Within HSE06//r2SCAN+rVV10, the removal of one surface atom as SiBr2(g) on bare buckled-dimer Si(100), p(2×2) cell, following HBr adsorption to 6.8 × 10¹⁴ molecules cm⁻² (in-plane supercell area: 1.18 nm2) (remark: not checked against measurements; a rebuilt layer, which a real surface needn't reach; an upper bound) is found to have a lowest removal energy found among the sites, with any ligands supplied by the surface of 1.18 eV.